Computed values

When the reaction [C6H6N]* + Ru(tmm)(CO)3 → [C6H6N]Ru(tmm)(CO)2* + CO (Ru(tmm)(CO)3 = tricarbonyl(trimethylenemethane)ruthenium) at a full inhibitor layer of aniline (bound by aniline → C6H6N* + H*; 4.5 per nm²) on bare C54-TiSi2(001) (1.57 nm² cell, gas at 10 Pa) is calculated with transition-state theory on r2SCAN+rVV10 (remark: not checked against measurements; from a constrained structure, not a true saddle; the slab has a lower form; with estimated vibrations), the log10 of the prefactor of the reaction from the adsorbed state in s⁻¹ at 250 °C is 11.4 and the log10 of the first-order rate constant for reaction of the adsorbed species, in s⁻¹, at 250 °C is -50.0.